Relaxed structures from a DFT study of interstitial B near the interface of SiO2 on Si3N4

They can include metastable forms and reference structures, such as a clean host or a free molecule. Learned potentials proposed many of the starting structures, and made any amorphous part.

A periodic cell (BH11N81O75Si97, charge +1), relaxed in r2SCAN:
265
Lattice="11.3 0 0 0 11.3 0 0.0291 0.0511 25.4063" pbc="T T T"
O 9.591 5.551 0.122
Si 6.837 8.802 0.127
O 6.004 10.231 0.061
O 10.563 10.874 0.153
N 1.526 6.498 0.31
Si 3.095 9.659 0.3
N 10.444 8.223 0.402
Si 9.426 2.421 0.528
O 10.683 3.457 0.561
O 5.059 5.952 0.748
B 10.475 4.811 0.839
N 4.107 8.36 0.81
N 1.569 9.26 0.893
Si 2.086 1.321 1.035
Si 6.276 4.896 1.073
N 3.455 11.282 1.113
N 8.112 3.196 1.298
Si 3.568 3.954 1.342
Si 5.389 11.052 1.253
N 6.21 1.12 1.624
Si 10.647 0.02 1.725
O 2.903 2.506 1.737
N 9.304 1.094 1.757
N 5.18 3.658 1.762
N 6.638 8.077 1.756
Si 1.384 6.116 1.94
Si 9.546 8.742 1.942
N 11.153 5.33 2.018
N 0.793 0.966 2.121
Si 7.743 1.677 2.094
N 2.656 4.996 2.309
Si 5.018 8.432 2.311
N 7.232 5.436 2.428
Si 1.328 9.152 2.581
N 10.948 9.789 2.724
N 5.078 10.11 2.672
Si 5.5 2.253 2.764
Si 8.016 3.977 2.865
Si 7.43 7.089 2.973
Si 3.71 11.043 3.016
N 1.393 7.518 3.072
N 9.137 7.464 3.087
H 3.633 6.924 3.428
N 7.056 2.592 3.465
Si 10.967 4.573 3.53
N 2.35 10.15 3.559
N 4.331 1.269 3.687
N 4.411 7.53 3.656
H 10.712 9.953 3.706
Si 0.751 1.704 3.778
N 0.895 3.414 3.805
N 9.481 3.795 3.78
Si 2.387 4.261 3.839
H 9.791 1.877 4.042
N 10.485 1.191 4.328
N 11.153 5.987 4.634
Si 9.673 6.786 4.573
N 6.807 7.452 4.605
N 2.436 5.686 4.723
Si 1.334 6.904 4.742
N 1.971 1.127 4.886
N 3.451 3.538 4.975
Si 3.519 1.881 5.145
N 8.429 5.587 5.061
Si 1.874 10.716 5.148
H 7.436 2.45 5.229
Si 5.226 7.238 5.16
Si 9.005 4.053 5.49
N 0.285 10.394 5.642
Si 10.257 0.338 5.763
Si 7.776 6.862 5.927
N 8.078 2.711 5.988
Si 3.311 4.997 5.964
N 4.868 5.68 6.009
N 9.288 7.744 5.957
N 1.829 7.703 6.216
N 3.058 10.143 6.256
N 8.911 10.685 6.275
H 5.535 10.691 6.388
H 10.752 5.12 6.464
N 5.039 8.29 6.562
N 4.158 1.542 6.706
N 10.103 4.384 6.715
Si 3.335 8.519 6.821
Si 9.276 9.088 6.943
Si 4.277 11.135 6.98
N 10.741 0.887 7.27
N 2.271 5.164 7.365
Si 5.784 5.278 7.433
N 6.991 6.559 7.397
Si 0.322 10.65 7.374
Si 7.46 2.493 7.575
N 6.054 3.548 7.649
Si 1.807 6.785 7.752
N 7.672 9.179 7.757
Si 7.964 10.913 7.757
N 6.778 0.876 7.919
Si 6.313 8.14 7.866
N 10.746 9.306 7.97
N 1.608 0.204 8.137
Si 4.668 2.559 8.111
N 0.565 3.172 8.266
Si 10.228 3.811 8.286
N 3.147 7.678 8.333
Si 0.519 1.507 8.411
N 8.916 2.714 8.532
Si 1.946 4.065 8.639
N 4.208 10.841 8.698
N 4.886 5.539 8.844
N 3.25 3.083 8.891
N 0.557 6.944 8.941
N 8.869 11.182 9.19
Si 5.654 0.369 9.252
Si 0.231 8.605 9.315
Si 2.58 10.961 9.434
Si 4.284 7.008 9.454
N 5.601 8.143 9.468
Si 9.392 1.473 9.625
N 10.208 4.851 9.638
H 5.256 4.976 9.603
N 5.09 1.86 9.719
N 1.688 9.539 9.868
N 11.082 1.267 9.971
N 1.705 4.833 10.171
H 9.37 4.82 10.201
Si 0.239 5.738 10.229
N 6.464 10.64 10.298
Si 3.557 2.291 10.432
N 2.404 0.983 10.663
Si 8.049 11.169 10.691
N 10.901 8.679 10.902
Si 5.86 9.132 10.854
N 8.428 1.57 11.016
N 3.859 6.483 11.041
H 8.795 7.043 11.056
Si 0.646 0.846 11.381
Si 2.924 5.011 11.367
Si 1.178 9.199 11.476
N 3.673 3.468 11.717
Si 9.97 7.537 11.787
N 11.165 6.248 11.858
O 7.041 8.724 11.926
N 4.458 9.174 11.911
N 8.711 10.73 12.235
Si 3.769 7.63 12.325
N 0.959 10.663 12.285
N 2.037 7.998 12.407
Si 9.09 1.143 12.519
N 10.789 1.577 12.599
O 2.229 5.399 12.795
O 5.633 4.728 12.913
Si 1.152 6.601 12.954
Si 7.443 9.912 13.012
N 6.098 11.045 13.038
Si 4.561 3.523 13.251
N 9.62 8.161 13.338
Si 4.608 10.243 13.32
H 10.19 8.977 13.541
O 3.263 11.133 13.533
O 5.448 2.227 13.567
O 8.072 1.592 13.723
N 4.675 7.038 13.742
Si 1.705 10.726 13.82
Si 6.028 5.944 13.908
O 7.478 6.731 13.897
Si 6.524 1.122 13.973
Si 0.154 1.873 14.125
O 1.308 2.993 14.11
O 0.839 6.863 14.531
Si 8.424 7.922 14.539
O 0.882 0.518 14.645
O 3.658 3.718 14.627
O 1.551 9.398 14.698
N 7.573 9.421 14.661
N 4.843 9.529 14.892
O 10.347 2.279 15.203
Si 4.538 7.897 15.237
O 6.196 5.134 15.317
Si 2.295 3.231 15.392
O 6.377 0.509 15.484
Si 1.559 7.987 15.475
Si 6.279 10.166 15.634
O 3.078 7.577 15.83
O 9.135 7.728 15.975
O 2.449 1.822 16.241
O 5.67 7.388 16.31
O 1.532 4.302 16.392
Si 6.336 5.945 16.707
Si 10.272 1.989 16.788
O 10.515 5.715 16.795
O 0.871 8.178 16.913
O 8.744 1.571 17.029
O 0.087 0.918 17.242
Si 9.322 6.716 17.22
O 6.133 9.918 17.237
O 7.835 6.046 17.324
Si 1.697 0.859 17.375
Si 0.251 4.615 17.375
O 1.994 10.538 17.496
O 10.63 3.317 17.612
O 5.442 5.144 17.752
Si 1.269 9.205 18.118
Si 7.949 1.79 18.409
O 4.638 2.801 18.421
O 7.246 3.246 18.474
O 6.83 0.692 18.617
O 9.726 7.403 18.646
Si 5.825 10.759 18.591
O 2.247 1.546 18.745
Si 5.785 3.906 18.719
O 11.128 9.637 18.725
O 4.373 0.149 18.759
O 0.72 5.085 18.839
Si 3.81 1.618 19.161
O 2.161 8.373 19.232
O 9.055 1.506 19.539
Si 10.012 8.757 19.505
O 8.576 9.467 19.69
O 6.051 9.838 19.909
O 5.796 4.581 20.184
O 3.934 6.543 20.292
Si 0.844 4.914 20.435
Si 2.572 7.423 20.505
O 3.937 2.021 20.728
O 1.956 3.772 20.698
Si 7.413 9.791 20.783
O 1.383 6.378 20.923
Si 9.058 0.928 21.039
O 10.632 8.677 21.021
Si 4.928 5.555 21.136
O 10.772 4.419 21.193
O 10.391 0.048 21.254
O 7.786 11.264 21.395
Si 3.193 3.195 21.555
O 2.901 8.369 21.797
O 9.081 2.284 21.906
O 7.273 8.68 21.948
O 4.076 4.48 22.019
Si 10.906 9.997 21.959
O 5.927 6.405 22.073
O 1.187 10.263 22.227
Si 10.105 3.453 22.338
O 2.666 2.465 22.884
Si 6.877 7.423 22.896
Si 2.137 9.181 22.947
O 11.281 2.636 23.106
O 10.152 9.742 23.348
O 9.19 4.295 23.363
O 8.249 6.686 23.399
Si 1.411 2.926 23.764
O 1.401 4.608 23.775
O 1.132 8.218 23.795
O 3.577 6.602 24.056
O 3.124 9.847 24.084
Si 8.52 5.384 24.326
N 6.069 7.859 24.355
H 9.221 1.902 24.613
Si 2.432 5.558 24.605
O 8.219 9.343 24.83
Si 9.817 9.598 24.91
O 1.565 1.891 25.033
O 7.098 4.976 25.026
Si 4.7 7.187 25.102
O 3.305 4.318 25.214
Si 0.79 8.048 25.368

A periodic cell (BH11N81O75Si97, charge +3), relaxed in HSE06:
265
Lattice="11.3 0 0 0 11.3 0 0.0291 0.0511 25.4063" pbc="T T T"
Si 9.325 0.668 0.08
O 6.097 10.263 0.08
Si 6.758 8.756 0.211
B 9.296 3.329 0.348
Si 3.074 9.725 0.294
N 1.742 6.491 0.399
N 10.581 7.864 0.425
O 5.058 6.026 0.803
N 4.117 8.442 0.82
N 1.538 9.283 0.875
Si 1.996 1.369 1.03
N 3.405 0.044 1.091
Si 6.202 4.905 1.073
Si 5.42 11.113 1.227
N 8.416 3.142 1.442
Si 3.572 3.921 1.369
N 6.233 1.198 1.58
N 9.064 0.541 1.832
O 2.848 2.517 1.754
N 5.178 3.682 1.82
Si 10.213 6.887 1.756
N 6.595 8.119 1.838
Si 1.544 6.165 2.016
Si 7.801 1.677 2.086
N 11.182 5.539 2.095
N 0.748 1.08 2.223
N 2.711 4.988 2.36
N 7.272 5.433 2.358
Si 4.981 8.515 2.358
Si 10.564 0.234 2.6
Si 1.246 9.269 2.592
N 5.068 10.205 2.646
Si 5.546 2.277 2.774
N 10.951 9.91 2.84
Si 8.074 3.998 2.894
Si 7.377 7.077 2.971
N 9.161 7.299 3.007
Si 3.695 11.137 2.982
N 1.37 7.609 3.092
H 10.186 9.283 3.053
N 7.118 2.604 3.439
H 3.575 7.063 3.526
N 2.334 10.257 3.527
Si 10.985 4.686 3.604
N 4.345 1.342 3.684
N 4.382 7.638 3.708
Si 0.869 1.836 3.826
N 0.908 3.529 3.831
N 9.525 3.861 3.853
Si 2.426 4.334 3.902
H 9.871 2.015 4.091
N 10.48 1.179 4.197
N 6.805 7.47 4.582
N 2.446 5.778 4.735
N 11.154 6.069 4.717
Si 9.645 6.782 4.653
Si 1.337 6.997 4.794
N 2.008 1.207 4.922
N 3.453 3.609 5.032
N 8.396 5.616 5.094
Si 3.569 1.948 5.177
Si 5.222 7.304 5.19
Si 1.894 10.771 5.151
H 7.463 2.473 5.251
Si 9.002 4.103 5.56
N 0.312 10.45 5.642
Si 10.273 0.32 5.76
Si 7.741 6.913 5.942
N 9.233 7.824 5.912
N 8.101 2.735 6.005
Si 3.315 5.085 6.006
N 4.878 5.745 6.016
N 1.841 7.777 6.249
N 3.081 10.198 6.239
N 8.905 10.727 6.257
H 5.556 10.729 6.389
H 10.706 5.226 6.557
N 5.056 8.354 6.573
N 4.203 1.587 6.708
N 10.079 4.468 6.776
Si 3.351 8.584 6.851
Si 9.271 9.145 6.949
Si 4.302 11.181 6.985
N 10.762 0.957 7.213
N 2.266 5.226 7.371
Si 5.79 5.321 7.449
N 6.984 6.613 7.407
Si 0.337 10.696 7.378
Si 7.467 2.528 7.602
N 6.071 3.595 7.647
N 7.672 9.226 7.74
Si 1.817 6.843 7.784
Si 7.957 10.962 7.766
N 6.773 0.92 7.92
Si 6.314 8.192 7.891
N 10.743 9.35 7.948
N 1.61 0.258 8.121
Si 4.686 2.603 8.125
N 0.566 3.222 8.261
Si 10.229 3.85 8.335
N 3.167 7.725 8.345
Si 0.519 1.558 8.409
N 8.925 2.744 8.544
Si 1.95 4.112 8.644
N 4.203 10.879 8.69
N 4.886 5.573 8.845
N 3.253 3.123 8.873
N 0.548 6.989 8.933
N 8.872 11.213 9.181
Si 5.648 0.401 9.261
Si 0.222 8.65 9.313
Si 2.57 11.006 9.428
Si 4.298 7.041 9.471
N 5.611 8.176 9.474
Si 9.392 1.498 9.639
H 5.242 5.004 9.604
N 5.084 1.895 9.713
N 10.211 4.894 9.668
N 1.675 9.583 9.841
N 11.081 1.292 9.954
N 1.716 4.886 10.16
Si 0.249 5.784 10.237
H 9.398 4.846 10.264
N 6.465 10.664 10.286
Si 3.544 2.325 10.423
N 2.391 1.021 10.64
Si 8.048 11.187 10.694
N 10.905 8.711 10.895
Si 5.869 9.158 10.87
N 8.426 1.584 11.017
N 3.873 6.499 11.039
H 8.812 7.06 11.024
Si 0.643 0.862 11.378
Si 2.933 5.035 11.369
Si 1.19 9.22 11.464
N 3.665 3.485 11.704
Si 9.969 7.563 11.775
N 11.173 6.287 11.851
O 7.066 8.74 11.903
N 4.472 9.175 11.912
N 8.715 10.745 12.224
Si 3.779 7.636 12.331
N 0.986 10.685 12.264
N 2.048 8.017 12.381
Si 9.09 1.151 12.522
N 10.79 1.58 12.587
O 2.231 5.423 12.784
O 5.621 4.723 12.881
Si 1.16 6.629 12.945
Si 7.463 9.909 13.012
N 6.11 11.029 13.036
Si 4.569 3.511 13.237
N 9.594 8.179 13.316
Si 4.621 10.228 13.33
O 5.458 2.215 13.53
O 3.28 11.122 13.529
H 10.181 8.969 13.559
O 8.072 1.589 13.721
N 4.668 7.026 13.737
Si 1.721 10.728 13.81
Si 6.018 5.928 13.888
O 7.458 6.721 13.872
Si 6.525 1.112 13.968
Si 0.154 1.86 14.122
O 1.314 2.968 14.097
O 0.838 6.888 14.512
Si 8.408 7.902 14.517
O 0.879 0.504 14.629
O 3.663 3.682 14.604
O 1.563 9.399 14.679
N 7.577 9.408 14.656
N 4.854 9.496 14.886
O 10.347 2.253 15.203
Si 4.54 7.865 15.245
O 6.18 5.092 15.277
Si 2.307 3.194 15.373
O 6.374 0.492 15.474
Si 1.563 7.996 15.464
Si 6.279 10.149 15.619
O 3.073 7.573 15.825
O 9.132 7.678 15.934
O 2.457 1.79 16.23
O 5.646 7.308 16.321
O 1.553 4.27 16.362
O 10.529 5.663 16.736
Si 6.336 5.864 16.684
Si 10.288 1.963 16.788
O 0.869 8.179 16.898
O 8.765 1.54 17.051
O 0.106 0.894 17.238
Si 9.32 6.643 17.152
O 6.112 9.871 17.213
Si 0.271 4.583 17.33
O 7.847 5.965 17.261
Si 1.712 0.835 17.37
O 1.993 10.513 17.518
O 10.661 3.287 17.61
O 5.522 5.002 17.747
Si 1.27 9.176 18.118
Si 7.987 1.658 18.448
O 4.709 2.711 18.515
O 6.845 0.579 18.62
O 7.318 3.122 18.632
O 9.708 7.327 18.581
Si 5.819 10.666 18.591
O 2.282 1.511 18.734
O 4.385 0.069 18.83
Si 5.859 3.816 18.774
O 0.768 5.079 18.778
O 11.127 9.568 18.756
Si 3.827 1.544 19.202
O 2.173 8.328 19.216
O 9.106 1.228 19.532
Si 10.007 8.64 19.464
O 8.586 9.352 19.739
O 6.043 9.681 19.872
O 5.826 4.555 20.213
O 3.961 6.513 20.322
Si 0.829 4.881 20.367
Si 2.582 7.377 20.477
O 1.898 3.72 20.705
O 3.87 1.939 20.78
Si 7.377 9.659 20.773
O 1.401 6.322 20.897
Si 9.013 0.72 21.047
O 10.703 4.388 21.035
O 10.637 8.443 20.969
Si 4.922 5.489 21.152
O 7.68 11.142 21.398
O 10.234 11.061 21.469
Si 3.133 3.139 21.556
O 9.125 2.099 21.846
O 2.903 8.353 21.766
O 4.038 4.417 22.005
O 7.276 8.567 21.98
Si 10.814 9.676 22.002
Si 9.992 3.421 22.145
O 5.904 6.302 22.163
O 1.046 10.104 22.334
O 2.574 2.46 22.911
O 8.8 4.25 22.881
Si 6.849 7.342 22.938
Si 2.154 9.12 22.936
O 11.2 2.819 23.05
O 10.065 9.125 23.353
O 8.163 6.592 23.602
Si 1.317 2.982 23.742
O 1.242 8.08 23.816
O 1.416 4.642 23.861
O 3.628 6.586 24.056
O 3.103 9.846 24.076
Si 8.319 5.078 24.152
N 6.05 7.882 24.383
Si 2.523 5.52 24.625
H 8.107 0.548 24.736
Si 9.837 9.235 24.914
O 6.945 4.724 25.017
O 1.415 1.995 25.079
Si 4.678 7.229 25.125
O 9.88 2.244 25.206
O 3.399 4.297 25.238
O 9.492 4.668 25.255
O 10.367 10.759 25.274
Si 0.993 7.966 25.38
O 8.33 9.071 25.356

A periodic cell (BH11N81O75Si97, charge +2, net moment 1 μB), relaxed in HSE06:
265
Lattice="11.3 0 0 0 11.3 0 0.0291 0.0511 25.4063" pbc="T T T"
O 9.602 5.551 0.123
O 5.975 10.248 0.06
Si 6.801 8.821 0.156
O 10.554 10.84 0.2
N 1.549 6.495 0.325
Si 3.113 9.666 0.302
N 10.475 8.211 0.418
Si 9.402 2.428 0.527
O 10.662 3.451 0.592
B 10.471 4.805 0.847
O 5.096 5.971 0.766
N 4.133 8.372 0.818
N 1.584 9.26 0.902
Si 2.106 1.334 1.029
Si 6.297 4.89 1.076
N 3.453 11.294 1.115
N 8.1 3.199 1.313
Si 5.366 11.071 1.256
Si 3.586 3.961 1.351
N 6.205 1.123 1.64
Si 10.672 0.072 1.74
N 9.281 1.075 1.748
O 2.921 2.512 1.735
N 5.193 3.669 1.776
N 6.666 8.129 1.792
N 11.152 5.335 2.022
Si 1.389 6.108 1.953
Si 9.747 8.54 1.971
N 0.813 0.971 2.123
Si 7.732 1.687 2.108
N 2.657 4.993 2.313
Si 5.025 8.453 2.333
N 7.25 5.445 2.427
Si 1.343 9.16 2.585
N 10.897 9.787 2.705
N 5.06 10.129 2.678
Si 5.497 2.261 2.775
Si 8.015 3.981 2.885
Si 7.42 7.086 2.991
Si 3.696 11.064 3.026
N 9.149 7.442 3.114
N 1.359 7.528 3.075
H 3.664 6.905 3.426
N 7.054 2.597 3.474
Si 10.968 4.571 3.536
N 2.329 10.167 3.558
N 4.323 1.282 3.69
N 4.419 7.536 3.66
H 10.689 9.937 3.699
Si 0.759 1.705 3.791
N 0.895 3.412 3.8
N 9.482 3.795 3.789
Si 2.386 4.26 3.844
H 9.807 1.883 4.043
N 10.487 1.172 4.303
N 11.161 5.981 4.638
Si 9.677 6.759 4.625
N 6.811 7.452 4.607
N 2.444 5.694 4.709
Si 1.339 6.905 4.754
N 1.976 1.126 4.885
N 3.441 3.544 4.981
N 8.424 5.584 5.066
Si 3.518 1.887 5.157
H 7.429 2.455 5.237
Si 5.227 7.237 5.172
Si 1.868 10.72 5.166
Si 9.005 4.047 5.504
N 0.276 10.393 5.633
Si 10.253 0.334 5.759
Si 7.769 6.865 5.938
N 8.073 2.712 5.991
Si 3.309 5.008 5.966
N 4.869 5.681 6.002
N 9.28 7.742 5.964
N 1.834 7.704 6.215
N 3.061 10.143 6.248
N 8.908 10.683 6.266
H 5.532 10.687 6.391
H 10.772 5.096 6.465
N 5.038 8.294 6.556
N 4.16 1.543 6.704
N 10.106 4.381 6.717
Si 3.337 8.522 6.825
Si 9.27 9.094 6.95
Si 4.276 11.138 6.983
N 10.737 0.89 7.259
N 2.265 5.168 7.354
Si 5.778 5.277 7.435
N 6.979 6.561 7.394
Si 0.305 10.649 7.375
Si 7.456 2.494 7.582
N 6.052 3.55 7.646
N 7.662 9.18 7.735
Si 7.951 10.916 7.75
Si 1.81 6.786 7.756
N 6.766 0.88 7.91
Si 6.306 8.142 7.866
N 10.737 9.302 7.963
N 1.601 0.202 8.114
Si 4.671 2.558 8.112
N 0.567 3.172 8.259
Si 10.231 3.807 8.292
N 3.15 7.68 8.328
Si 0.518 1.508 8.407
N 8.916 2.713 8.525
Si 1.946 4.069 8.634
N 4.197 10.843 8.693
N 4.879 5.54 8.837
N 3.25 3.088 8.879
N 0.555 6.947 8.929
Si 5.644 0.367 9.248
N 8.86 11.175 9.174
Si 0.23 8.605 9.309
Si 2.567 10.967 9.422
Si 4.286 7.009 9.453
N 5.601 8.143 9.46
Si 9.391 1.462 9.609
N 10.21 4.856 9.633
H 5.242 4.974 9.595
N 5.078 1.857 9.71
N 1.679 9.543 9.85
N 11.076 1.254 9.954
N 1.71 4.845 10.155
H 9.386 4.807 10.213
Si 0.242 5.744 10.222
N 6.461 10.636 10.281
Si 3.545 2.294 10.421
N 2.386 0.99 10.638
Si 8.043 11.166 10.681
N 10.905 8.674 10.894
Si 5.865 9.13 10.85
N 8.428 1.562 10.995
N 3.864 6.479 11.032
H 8.805 7.032 11.037
Si 0.64 0.839 11.368
Si 2.927 5.012 11.358
Si 1.181 9.196 11.464
N 3.665 3.466 11.705
N 11.172 6.252 11.847
Si 9.97 7.532 11.777
O 7.058 8.726 11.902
N 4.471 9.16 11.903
N 8.713 10.732 12.218
Si 3.774 7.623 12.319
N 0.966 10.662 12.264
N 2.045 8 12.388
Si 9.09 1.142 12.5
N 10.792 1.571 12.58
O 2.233 5.405 12.78
O 5.616 4.719 12.913
Si 1.159 6.608 12.941
Si 7.454 9.905 12.998
N 6.106 11.033 13.019
Si 4.551 3.511 13.244
N 9.607 8.158 13.322
Si 4.62 10.229 13.308
O 5.438 2.214 13.543
H 10.184 8.963 13.54
O 3.274 11.115 13.503
O 8.064 1.598 13.689
N 4.673 7.034 13.734
Si 1.718 10.724 13.796
Si 6.523 1.117 13.947
Si 6.02 5.936 13.903
O 7.465 6.724 13.882
Si 0.149 1.863 14.113
O 1.27 3.012 14.127
O 0.846 6.876 14.514
Si 8.414 7.911 14.523
O 0.911 0.526 14.616
O 3.641 3.695 14.61
N 7.575 9.414 14.646
O 1.551 9.402 14.678
N 4.852 9.524 14.878
O 10.319 2.214 15.183
Si 4.541 7.895 15.227
O 6.19 5.132 15.311
Si 2.279 3.234 15.391
O 6.386 0.507 15.456
Si 1.565 7.997 15.459
Si 6.285 10.167 15.614
O 3.08 7.588 15.816
O 9.125 7.711 15.955
O 2.435 1.831 16.246
O 5.667 7.383 16.301
O 1.538 4.315 16.392
Si 6.332 5.942 16.698
Si 10.27 1.971 16.773
O 10.518 5.726 16.808
O 0.883 8.194 16.9
O 8.751 1.554 17.052
O 0.092 0.917 17.246
Si 9.311 6.715 17.209
O 6.137 9.933 17.22
O 7.829 6.043 17.316
Si 1.699 0.864 17.379
Si 0.248 4.613 17.361
O 1.996 10.546 17.508
O 10.625 3.316 17.562
O 5.446 5.138 17.747
Si 1.275 9.208 18.111
Si 7.951 1.789 18.421
O 4.644 2.808 18.448
O 7.247 3.242 18.482
O 6.845 0.682 18.634
O 9.698 7.415 18.635
Si 5.833 10.759 18.58
O 2.259 1.544 18.748
Si 5.794 3.912 18.72
O 11.135 9.624 18.733
O 4.387 0.153 18.761
O 0.711 5.05 18.837
Si 3.818 1.616 19.166
O 2.165 8.373 19.226
Si 10.006 8.755 19.496
O 9.045 1.526 19.57
O 8.582 9.477 19.712
O 6.054 9.828 19.897
O 5.813 4.607 20.178
O 3.943 6.564 20.315
Si 0.846 4.903 20.427
Si 2.568 7.424 20.494
O 3.933 2.01 20.737
O 1.954 3.77 20.719
Si 7.404 9.799 20.781
O 1.385 6.371 20.901
O 10.623 8.672 21.021
Si 9.036 0.935 21.057
Si 4.938 5.561 21.133
O 10.777 4.416 21.199
O 10.36 0.044 21.29
O 7.766 11.268 21.408
Si 3.203 3.193 21.553
O 2.864 8.375 21.797
O 9.084 2.278 21.941
O 4.09 4.478 22.007
O 7.269 8.696 21.966
Si 10.879 9.984 21.954
O 5.931 6.404 22.092
Si 10.109 3.456 22.338
O 1.145 10.266 22.274
O 2.681 2.475 22.894
Si 6.884 7.427 22.89
Si 2.122 9.186 22.949
O 11.286 2.656 23.126
O 10.099 9.697 23.346
O 9.196 4.307 23.361
O 8.256 6.706 23.422
Si 1.424 2.933 23.762
O 1.423 4.61 23.808
O 1.118 8.225 23.812
O 3.595 6.615 24.08
O 3.114 9.839 24.09
Si 8.527 5.388 24.323
N 6.096 7.875 24.368
H 9.207 1.911 24.61
Si 2.463 5.555 24.617
Si 9.849 9.596 24.902
O 1.571 1.901 25.038
O 7.114 4.972 25.032
Si 4.725 7.193 25.115
O 8.269 9.407 25.111
O 3.348 4.332 25.224
Si 0.842 8.038 25.381
